Calculated properties

a-InZnO (In:Zn = 2:1), O atom (bonded to 2 In and 2 Zn at 1.98 to 2.19 Å), quenched sample no. 8, free of defects / LAK on r²SCAN geometries (remark: such values missed their lab check; a learned potential made the glass) / ¹⁷O C_Q: -2.17 MHz
the reaction cyclo[C(CHCH)CCCHCH]* → CHCHCCHCHCC* on Al-terminated NiAl(100) / harmonic transition-state theory on rev-vdW-DF2 (remark: this method missed its lab check on barriers) / base-10 logarithm of the forward reaction rate constant in s⁻¹ at 200 °C: -5.8 / base-10 logarithm of the forward reaction rate constant in s⁻¹ at 300 °C: -2.5 / base-10 logarithm of the forward reaction rate constant in s⁻¹ at 400 °C: -0.2 / log10(k_−1/s⁻¹), reverse step, T = 300 °C: 0.3
trimolybdenum silicide (space group Pm-3n, cubic), bound N–vacancy pair, with the vacancy on the Mo site,, N neighboring 1 Si and 3 Mo, vacancy creation included, reference states: N2(g) for added N, elemental molybdenum for removed Mo / DFT-r2SCAN (remark: not checked against measurements) / E_sol (no ZPE): 2.84 eV / solution energy E_sol including zero-point energy: 2.84 eV
diamond cubic elemental silicon (space group Fd-3m, cubic), complex formed by a substitutional Pt dopant and a substitutional Sn dopant, charge -1, spin 1/2, about C1 symmetry, nucleus: Si with 4 Si at 2.31 to 2.36 Å, 3.88 Å from the atom with the most spin / r²SCAN on HSE06 geometries (remark: sensitive to the k-mesh) / local spin population from Voronoi analysis: 0.021 electrons